Computed values

rev-vdW-DF2 gives Zn_Ru in RuSi(110) (CsCl type, Ru/Si termination, depth 2.2 Å) a perpendicular height of zinc measured from the outermost atoms of the clean surface of -2.08 angstrom, an off-centre displacement of the zinc atom of 0.13 angstrom, a minimum Zn–Si interatomic distance of 2.60 angstrom, a minimum Zn–Ru interatomic distance of 2.68 angstrom, a Bader charge on Zn of 0.29 e and a maximum host-atom displacement of 0.32 angstrom.
rev-vdW-DF2 gives one zinc atom incorporated on the nickel sublattice of NiSi at 5.0 Å below the Ni/Si-terminated (010) face (b < a < c setting) a perpendicular height of zinc measured from the outermost atoms of the clean surface of -4.93 angstrom, an off-centre displacement of the zinc atom of 0.09 angstrom, a minimum Zn–Si interatomic distance of 2.40 angstrom, a minimum Zn–Ni interatomic distance of 2.61 angstrom, a Bader charge on Zn of 0.07 e and a maximum host-atom displacement of 0.18 angstrom.
rev-vdW-DF2 gives a single Zn-for-Ir substitution 3.5 Å under the terminating Si plane of IrSi(011) (b < a < c setting) (remark: a whole plane shifted sideways, so it may depend on the slab's size) a perpendicular height of zinc measured from the outermost atoms of the clean surface of -3.32 angstrom, an off-centre displacement of the zinc atom of 0.21 angstrom, a minimum Zn–Si interatomic distance of 2.48 angstrom, a minimum Zn–Ir interatomic distance of 2.68 angstrom, a Bader charge on Zn of 0.39 e and a maximum host-atom displacement of 0.35 angstrom.
rev-vdW-DF2 predicts that Si-terminated MnP-type RhSi(011) with Zn substituted for one Rh atom 0.5 Å below the surface (b < a < c setting) has a perpendicular height of zinc measured from the outermost atoms of the clean surface of -0.28 angstrom, an off-centre displacement of the zinc atom of 0.29 angstrom, a minimum Zn–Si interatomic distance of 2.44 angstrom, a minimum Zn–Rh interatomic distance of 2.72 angstrom, a Bader charge on Zn of 0.25 e and a maximum host-atom displacement of 0.21 angstrom.
rev-vdW-DF2 gives substitutional Zn at a top-layer Si site of the Si-terminated PtSi(011) surface (b < a < c setting) a perpendicular height of zinc measured from the outermost atoms of the clean surface of -0.02 angstrom, an off-centre displacement of the zinc atom of 0.03 angstrom, a minimum Zn–Pt interatomic distance of 2.53 angstrom, a minimum Zn–Si interatomic distance of 2.69 angstrom, a Bader charge on Zn of 0.45 e and a maximum host-atom displacement of 0.09 angstrom.
rev-vdW-DF2 gives substitutional Zn at a top-layer Si site of the Si-terminated NbSi<sub>2</sub>(10-12) surface a perpendicular height of zinc measured from the outermost atoms of the clean surface of 0.23 angstrom, an off-centre displacement of the zinc atom of 0.28 angstrom, a minimum Zn–Si interatomic distance of 2.68 angstrom, a minimum Zn–Nb interatomic distance of 2.72 angstrom, a Bader charge on Zn of -0.10 e and a maximum host-atom displacement of 0.08 angstrom.
rev-vdW-DF2 predicts that a substitutional Zn atom in the top layer of Ru(10-10) has a perpendicular height of zinc measured from the outermost atoms of the clean surface of 0.17 angstrom, an off-centre displacement of the zinc atom of 0.17 angstrom, a minimum Zn–Ru interatomic distance of 2.66 angstrom, a Bader charge on Zn of 0.20 e and a maximum host-atom displacement of 0.05 angstrom.